Calculated properties

MgZnO2 (space group R3m) / WC (remark: doubtful: it includes the strain energy of another functional's geometry) / energy measured from that of the P3m1 ordering with an unlike-pair fraction of 17% -7.645 meV atom⁻¹